Simulation summary

alpha-Al2O3 (R-3c), point defect Ar_i | DFT-HSE06 (remark: the guest may have taken a host atom's site; this charge state isn't settled) | d_NN(Ar–Al) at q = +4 2.19 Å | d_NN(Ar–Al) at q = +2 2.21 Å